Calculated properties

| formula | symmetry | case | theory | remark | maximum zone-center phonon frequency (no LO-TO splitting) [cm⁻¹] |
|---|---|---|---|---|---|
| Cr2Ta2C3 | C2/m | +3% biaxial strain in the (010) plane | SevenNet-l3i5 (machine-learned potential) | without LO-TO splitting | 630 |